DFT results

diamond cubic Si in Fd-3m, B on Si's site next to interstitial Si, charge 0, spin 1/2, about Cs symmetry, nucleus: Si with 1 B at 2.02 Å and 3 Si at 2.35 to 2.38 Å, 2.02 Å from the atom with the most spin
functional: DD-PBE0 on HSE06 geometries
remark: this charge is never the stable one; the isotropic part lacks core polarization
isotropic ²⁹Si hyperfine coupling a: -23.4 MHz
axial ²⁹Si hyperfine coupling b (A∥ = a + 2b): -0.71 MHz